Formula & Space group & Theory & Result \\
\hline
InCrB$_2$O$_6$ & R$\bar{3}$, no. 148 & r²SCAN+U shifted to the HSE06 gap & onset of direct absorption at 1 per μm 5.12 eV; calculated onset above band gap 0.11 eV; onset of direct absorption at 10 per μm 5.35 eV; direct absorption at 589 nm 0.00 per μm; efficiency of an ideal solar cell 0.5 μm thick by direct absorption 0.0 % \\
tau-Ni$_{21}$Sc$_2$B$_6$ & - & r²SCAN & colour CIELAB (L*) 78; colour CIELAB (a*) 1; colour CIELAB (b*) 4; colour CIELAB (C*) 4 \\
ScY$_3$S$_6$ & Pnnm, no. 58 & r²SCAN & hole mass (along b) 0.34 m_e; hole mass (along c) 1.2 m_e; hole mass (along a) 1.3 m_e \\
Cm(CN$_2$)F & Cmcm, no. 63 & r²SCAN & sizes of spin moments (with spin-orbit coupling, Cm) 6.36 μB \\
NaSiP & Cmcm, no. 63 & r²SCAN & interband ε2 (0.5 eV) 23; interband ε2 (0.75 eV) 6.6; interband ε2 (1 eV) 1.9; interband ε2 (1.25 eV) 1.2; interband ε2 (1.5 eV) 0.76; interband ε2 (2 eV) 1.3 \\
Pd$_2$BiO$_4$ & I4$_1$/a, no. 88 & r²SCAN & wavelength (dip in reflectance) 540 nm; reflectance (dip in reflectance) 23 % \\
Au(O2)F & C2221 & r²SCAN+rVV10 & energy above hull 145 meV/atom; cohesive energy 2.96 eV/atom; density 7.65 g/cm³; formation energy with spin-orbit coupling -0.367 eV/atom \\
Fe$_3$GeN & P$\bar{4}$m2, no. 115 & r²SCAN & electrons per atom (filled shells, N 2p) 4.3; band centre from the Fermi level (filled shells, N 2p) -6.64 eV \\
Ca2Au3Ge2 & C2/m & r²SCAN & states at the Fermi level per eV per atom of its element (Ca 3d) 0.27; states at the Fermi level per eV per atom of its element (Au 5d) 0.088; states at the Fermi level per eV per atom of its element (Ge 4s) 0.044; states at the Fermi level per eV per atom of its element (Ge 4p) 0.40 \\
VFeCo2 & P4/mmm & r²SCAN & interband ε2 (3 eV) 28; interband ε2 (5 eV) 6.6 \\
NbPd12Cu3 & P4/mmm & r²SCAN & interband ε2 (0.5 eV) 105; interband ε2 (0.75 eV) 111; interband ε2 (1 eV) 63; interband ε2 (1.25 eV) 40; interband ε2 (1.5 eV) 35; interband ε2 (2 eV) 20 \\
Mg30NiMnO32 & P4/mmm & r²SCAN+U & formation energy -2.95 eV per atom \\
Al$_3$Cu$_{10}$ & P6$_3$/m, no. 176 & r²SCAN & mean Bader basin volume (Cu) 13.5 Å³; mean Bader basin volume (Al) 7.1 Å³ \\
MgMoO$_4$·H$_2$O & P$\bar{1}$, no. 2 & r²SCAN & mean electron effective mass 5.90 electron masses \\
Ag2Au8Si & Imm2 & r²SCAN & states at Fermi level with spin-orbit coupling 0.21 per eV per atom \\
BiB4O6(OH)3 & P-1 & r²SCAN+SOC & valence spin splitting 0.00 meV; valence spin splitting coefficient α 0.00 eV Å; conduction spin splitting 0.00 meV; conduction spin splitting coefficient α 0.00 eV Å \\